DFT results

- MoOCl4 adsorbed on bare RuAl(110), coverage 1.00 per nm², intact: r²SCAN+rVV10 (remark: at best metastable, as a reacted form is lower in r2SCAN+rVV10) maximum change in Mo–O bond length upon adsorption 0.245 Å